At the RPBE level, the (001) surface of triclinic CuWO4 [P-1] (slab: large) (remark: relaxed again to a c axis 14% longer than its try's) shows a RPBE-calculated hydrogen adsorption energy ΔE_H* of -1.31 eV.
According to LDA, ZrCaN2 [R-3m] has a cell volume per atom of 12.7 Å³/atom.
At the the study of doping limits (r²SCAN+rVV10, against HSE06's band edges) level, NaP5 [Pnma] shows an EC − EF at the n-type doping limit of 0.235 eV.
At the r²SCAN level, WTi15Pb16O48 [I4mm] (remark: the magnetic order is undecided) shows a magnetic moment of 0.01 Bohr magnetons per atom.
At the r²SCAN level, the GaTa3C(010) surface [Cmcm] shows a surface energy per unit area of 2.56 J m-2.
According to r²SCAN, InNi2La2 [P4/mbm] has a magnetic moment of 0.00 Bohr magnetons per atom.
According to r²SCAN, against HSE06's band edges, Sb_i in Ga7ScN8 [Cm] has an acceptor level position above Ev of 2.78 eV.
At the r²SCAN level, CsCl-type GdAl [Pm-3m] shows a theoretical E_gap of 0.00 eV.
At the the study of a defect (r²SCAN, against HSE06's band edges) level, Mg_i in barium tetragermanate-type BaSi4O9 [P321] shows a defect formation enthalpy at mid-gap EF under the growth conditions most favourable to the defect of 1.36 eV and an interstitial E_f at EF = Eg/2 (elemental chemical potential) of -0.38 eV.
At the r²SCAN level, In2PbS4 [C2/m] shows a ρ of 5.34 g/cm³, a ΔE vs. competing phases of 25 meV/atom and an E_coh of 3.50 eV per atom. Measurements on In2PbS4 (monoclinic) find a density of 5.23 g/cm³ (calculated from X-ray cell).
According to HSE06, Ni2V4O9 [P-3c1] has a theoretical E_gap of 1.37 eV.
According to r²SCAN, AlPt5Mn2 [P4/mmm] has a heat of formation of -0.73 eV per atom.
At the r²SCAN+D4 level, AgTe5 [Cmcm] shows a cell volume per atom of 29.5 Å³/atom.
At the r²SCAN+D4 level, Si4TeS3 [P-1] shows a vacuum-level shift from one side of a freestanding layer to the other of 0.18 eV.
According to r²SCAN, against HSE06's band edges, N_S in HgMg3S4 [P-43m] has a donor level below the CBM of 2.04 eV, an acceptor level position above Ev of 0.94 eV, a deepest defect level measured from the nearest band edge of 0.94 eV, a defect luminescence band maximum of 1.48 eV and a classical carrier capture barrier ΔEb of 0.83 eV.
At the r²SCAN+rVV10 level, Ba2LaInSe5 [Cmc21] shows a magnetic moment of 0.00 Bohr magnetons per atom.
At the r²SCAN level, the (210) surface of NdRhZn [Pnma] shows a H2O adsorption energy (r2SCAN) of -0.77 eV, a NH3 adsorption energy (r2SCAN) of -0.87 eV and a ΔEad(H2O) − ΔEad(NH3) from DFT with r²SCAN of 0.105 eV.
According to HSE06, orthorhombic W3Y2O12 [Pbcn] has a theoretical Eg^dir of 6.23 eV.
According to PBEsol, Ga4Rh4Ca3 [I-43m] (compare: mixture) has a V0 (PBEsol) of 19.62 Å³/atom and an E_f (PBEsol) of -0.657 eV per atom.
According to r²SCAN, the (101) surface of NaInTe2 [I-42d] has a surface energy per unit area of 0.29 J m-2.
According to r²SCAN, Ir2MgB2 [Fddd] has a bulk modulus of 187 GPa.
According to r²SCAN for the defects, against the other code's G0W0 band edges, Cd4B6O13 [I-43m] has a p-type Fermi-level pinning energy relative to the G₀W₀ valence band maximum of 2.16 eV and an n-type doping limit below the G0W0 CBM of -0.24 eV.
According to r²SCAN+U, the (110) surface of CuB4O7 [Cmcm] has a surface energy per unit area of 0.42 J m-2.
At the the study of adsorption in HSE06+D4 (starting from r²SCAN's structures) level, the (0001) surface of PbSb2O6-type CaSb2O6 [P-31m] shows a HSE06-D4 adsorption energy of CO of -0.49 eV.
At the r²SCAN level, the InNbHf2(001) surface [P4/mmm] (remark: on the Hf side of (001), with the saddle 0.68 eV below the gas) shows a kinetic barrier to dissociative adsorption of H2O gas with the r2SCAN meta-GGA of 0.00 eV.
According to r²SCAN, the CdHg11Cs12Sb12Se36(11-1) surface [Cm] has a surface energy per unit area of 0.13 J m-2.
At the HSE06 level, tetragonal TiCaO3 [I4/mcm] shows a magnetic moment of 0.00 Bohr magnetons per atom.
At the r²SCAN+rVV10 level, BiLu3Se2 [P-3m1] shows a magnetic moment of 0.00 Bohr magnetons per atom.
According to r²SCAN, the (221) surface of Co3Ir [Pm-3m] has a surface energy per unit area of 2.48 J m-2.
At the r²SCAN+rVV10 level, antiperovskite InLa3O shows a heat of formation of -1.63 eV per atom.
According to PBE0, Mn16GeSi15O48 [P1] (remark: the magnetic order is undecided) has a largest atom-resolved magnetic moment of 4.25 μ_B, a magnetic polarization J of 0.00 T and a ferromagnetic stabilization energy relative to the lowest competing magnetic order of -23 meV per magnetic atom.
According to r²SCANh, Al15Ag16SbSe8S24 [P1] has a theoretical band gap with SOC of 2.39 eV, a ρ of 4.26 g/cm³ and a ΔE vs. competing phases of 28 meV/atom.